Computed values

gas-phase protolysis Ir(EtCp)(CO)2 + HCl → IrCl(CO)2 + EtCpH, EtCpH: 1-ethylcyclopentadiene by ωB97X-D3(BJ) => molar activation entropy from infinitely separated reactants along the singlet reaction path at 1 bar and 298 K -147.2 J/(mol K), zero-point vibrational energy contribution to the enthalpy of activation from separated reactants along the singlet path -2.1 kJ/mol
gas-phase proton-transfer reaction Ta(CH₃)₃Cl₂ + HBr → Ta(CH₃)₃BrCl + HCl by ωB97X-D3(BJ) => molar activation entropy from infinitely separated reactants along the singlet reaction path at 1 bar and 298 K -161.5 J/(mol K), zero-point vibrational energy contribution to the enthalpy of activation from separated reactants along the singlet path 4.2 kJ/mol
the gas-phase abstraction SiCl(CH3)3 + Cl → SiCl(CH2)(CH3)2 + HCl by ωB97X-D3(BJ) => molar activation entropy from infinitely separated reactants along the doublet reaction path at 1 bar and 298 K -109.8 J/(mol K), ΔZPE‡ (doublet, relative to separated reactants) -18.2 kJ/mol
gas-phase proton-transfer reaction BCl₂I + HI → BClI₂ + HCl by ωB97X-D3(BJ) => molar activation entropy from infinitely separated reactants along the singlet reaction path at 1 bar and 298 K -138.5 J/(mol K), zero-point vibrational energy contribution to the enthalpy of activation from separated reactants along the singlet path -3.6 kJ/mol
gas-phase protolysis Ru(EtCp)(dmpd) + HCOOH → Ru(HCOO)(dmpd) + EtCpH, EtCpH: 1-ethylcyclopentadiene, dmpd: 2,4-dimethylpentadienyl by ωB97X-D3(BJ) => molar activation entropy from infinitely separated reactants along the singlet reaction path at 1 bar and 298 K -167.2 J/(mol K), zero-point vibrational energy contribution to the enthalpy of activation from separated reactants along the singlet path -2.8 kJ/mol
gas-phase protolysis TaH3Cp2 + CH3SH → TaH3(CH3S)Cp + CpH by ωB97X-D3(BJ) => molar activation entropy from infinitely separated reactants along the singlet reaction path at 1 bar and 298 K -156.9 J/(mol K), zero-point vibrational energy contribution to the enthalpy of activation from separated reactants along the singlet path -6.7 kJ/mol
the gas-phase ligand exchange SiH(CH3)3 + SiH4 → SiH2(CH3)2 + SiH3CH3 by ωB97X-D3(BJ) => molar activation entropy from infinitely separated reactants along the singlet reaction path at 1 bar and 298 K -146.9 J/(mol K), zero-point vibrational energy contribution to the enthalpy of activation from separated reactants along the singlet path 11.1 kJ/mol
gas-phase proton-transfer reaction WF₆ + HBr → WBrF₅ + HF by ωB97X-D3(BJ) => molar activation entropy from infinitely separated reactants along the singlet reaction path at 1 bar and 298 K -129.7 J/(mol K), zero-point vibrational energy contribution to the enthalpy of activation from separated reactants along the singlet path 1.6 kJ/mol